Computed values

Crystal & Space group & Method & Remark & net magnetization [Bohr magnetons per atom] \\
\hline
α-UO3 & P-3m1 & r2SCAN & - & 0.00 \\
AlAuO$_{2}$ & I$\bar{4}$m2 & vdW-DF-cx & - & 0.00 \\
CaWO4 & P2/c & r2SCAN+rVV10 & - & 0.00 \\
BiRbS$_{2}$ & R$\bar{3}$m & HSE06 & - & 0.00 \\
zinc phosphorus trisulfide (Zn$_{2}$P$_{2}$S$_{6}$) & C2/m & r2SCAN+rVV10 & - & 0.00 \\
boron nitride (BN) & Immm & r2SCAN+rVV10 & - & 0.00 \\
PoTe & P$\bar{3}$m1 & r2SCAN & - & 0.00 \\
Sn$_{2}$Mg$_{2}$YLi & P$\bar{3}$m1 & r2SCAN & - & 0.00 \\
LaTcRuSi2 & I-4m2 & r2SCAN & - & 0.00 \\
sodium trititanate (Na$_{2}$Ti$_{3}$O$_{7}$) & P2$_{1}$/m & r2SCAN & - & 0.00 \\
Li2ZnIn2 & R-3m & r2SCAN & - & 0.00 \\
lead tetraiodide (PbI$_{4}$) & I4/mmm & rev-vdW-DF2 & - & 0.00 \\
CsBiHgSe3 & Cmcm & r2SCAN+rVV10 & - & 0.00 \\
PtCaH2 & P4/mmm & PBEsol & - & 0.00 \\
Ag$_{3}$Rb$_{2}$P$_{2}$ & P$\bar{3}$m1 & r2SCAN & - & 0.00 \\
Ag$_{2}$RaGeSe$_{4}$ & I222 & r2SCAN+rVV10 & - & 0.00 \\
Cu$_{2}$Ca$_{2}$I & P$\bar{6}$m2 & PBE & - & 0.00 \\
La$_{2}$SiH$_{2}$ & P$\bar{3}$m1 & r2SCAN & - & 0.00 \\
Y$_{5}$As$_{2}$O$_{10}$N$_{3}$ & C2/m & r2SCAN+rVV10 & - & 0.00 \\
AlZnTi & Imma & r2SCAN & the magnetic order is undecided & 0.00 \\
beta-strontium cyanamide & - & PBEsol & - & 0.00 \\
Zr$_{3}$YS$_{6}$ & C2/m & r2SCAN & - & 0.00 \\
boron disulfide (BS$_{2}$) & Cm & r2SCAN & - & 0.00 \\
Bi$_{2}$CaBr$_{2}$ & P$\bar{3}$m1 & r2SCAN & - & 0.00 \\
Li2HgSn & F-43m & r2SCAN & - & 0.00 \\
NbLiK$_{2}$O$_{4}$ & P2$_{1}$ & r2SCAN & - & 0.00 \\
SrGaHfN3 & Cmcm & r2SCAN+rVV10 & - & 0.00 \\
As8O13 & R3m & r2SCAN & - & 0.00 \\
CdPd$_{2}$Lu & P4/mmm & r2SCAN & - & 0.00 \\
MgAl3Ge & P4/nmm & r2SCAN & - & 0.00 \\
KCuO & Cmcm & rev-vdW-DF2 & - & 0.00 \\
Mg$_{3}$Li$_{4}$Na$_{3}$Cl$_{13}$ & P6$_{3}$ & r2SCAN & - & 0.00 \\